1. amorphous Si3N4 with 4.3 NH2 and 4.3 NH per nm², etch step (*N)SiF3 + HCl(g) → *NH + SiClF3(g) (HCl breaking the last Si-N back bond; once the site has reacted with 2 HF; the site also has a dative bond to *NH2), at the Si that starts bonded to F at 1.61, F at 1.61, F at 1.63, N at 1.73 and N at 2.15 Å, whose 1.73 Å bond breaks, 1.16 nm² cell: r²SCAN+rVV10 (remark: its edge-sharing tetrahedra may be unusually reactive; one patch of a glass that a learned potential made; one site of one small amorphous model; the surface is metastable, as it has a lower form) N–H distance of the newly created bond at the product geometry 1.02 angstrom